DFT results

Formula; Space group; Case; Functional; Calculated E_g [eV]
La4AuBr5; #12; (010) facet, 4.1 Å film; vdW-DF2; 0.00